DFT results

Task: estimate the HSE06 result for PdAgC2 (space group R-3m).
Answer: density of states within about 0.2 eV of the Fermi energy 0.340 states/eV per atom and mean Fermi velocity ⟨vF⟩ 5.069 10⁵ m/s

Q: What does r²SCAN give for Pb5SnIr6 (space group R32, rhombohedral)?
A: The density of states within about 0.4 eV of the Fermi energy is 0.501 states/eV per atom, the largest normal-mode wavenumber at the simulation cell's Brillouin-zone center is 177.8 cm^-1 and the mixing energy relative to IrSn and IrPb in the P63/mmc structure is -0.155 meV/atom.

Q: What does r²SCAN give for HfNi (space group P21/m, monoclinic) (remark: without LO-TO splitting)?
A: The highest-frequency Γ mode without LO–TO splitting is 228 cm^-1.

Task: estimate the GGA-PBEsol result for Pb5SrTe6 (space group C2/m, monoclinic) (+4.5% biaxial strain parallel to (010)).
Answer: softest optical mode frequency at q = 0 (negative if unstable) -38.13 cm^-1

Q: What does HISS+SOC give for ZnAuSr (space group Imma, orthorhombic)?
A: The density of states within about 0.2 eV of the Fermi energy is 0.470 states/eV per atom.

Task: estimate the LDA result for copper(II) metasilicate (CuSiO3) (space group Pmma, orthorhombic) (remark: not the ground state).
Answer: largest on-site spin moment 0.645 μB

Q: What does GGA-PBEsol give for Cd2SeTe (space group I-42d) (at 1 GPa)?
A: The calculated bandgap energy is 0.55 eV.

Q: What does r²SCAN give for InAu2Y (space group I4/mmm, tetragonal)?
A: The a-axis lattice constant is 4.923 Å, the lattice constant c is 6.928 Å, the ρ_calc is 11.82 g/cm3, the average nearest-neighbor distance is 3.010 Å and the mean nearest-neighbour (NN) distance of gold for a coordination number of 8 is 3.010 Å.